Simulation summary

Task: estimate the HSE06 result for trigonal Zn3ZrTi2N6 in P31m, trigonal (remark: doubtful: it includes the strain energy of another functional's geometry).
Answer: mixing enthalpy with respect to P3m1 ZnZrN2 and P3m1 ZnTiN2 11.25 meV/atom